Calculated properties

solid Ru(C5Me5)(C6H5BN) (C6H5BN has SMILES N#CB1C=CC=C[CH-]1), molecular solid, space group: P21/c, formula units per primitive cell: 4
functional: rev-vdW-DF2
mean Ru-B bond length: 2.302 Å
mean Ru-C bond length: 2.209 Å
shortest intermolecular N-H contact: 2.37 Å
shortest intermolecular C-H contact: 2.67 Å
shortest intermolecular H-H contact: 2.27 Å